Computed values

compound; symmetry; case; theory; remark; defect concentration giving ΔκL/κL,0 = −10% at 300 K [per cm³]; defect concentration giving ΔκL/κL,0 = −50% at 300 K [per cm³]
4H-SiC; P6_3mc, no. 186; H in an interstitial position, 4H polytype, charge +1, no free-carrier scattering, averaged over directions; PBEsol (partly with r²SCAN force constants) + T-matrix and Boltzmann transport; "the same calculation in r2SCAN missed its lab check on dopants that give free carriers; the defect's scattering is probably a little low; rough, as an atom is too loosely held to be harmonic; rough, as it relaxed to another structure than r2SCAN's; that move may be an artifact of one k-point; rough, as its distortion may be an artifact of one k-point"; 1.6e+19; 3.6e+20
rutile SnO2; -; Zn replacing Sn, charge -2, no free-carrier scattering, averaged over directions; HSE06 (partly with r²SCAN force constants) + T-matrix and Boltzmann transport; "the same calculation in r2SCAN missed its lab check on dopants that give free carriers; the defect's scattering is probably a little low; the change in the bonds probably reaches beyond the atoms calculated"; 5.4e+19; 7.4e+20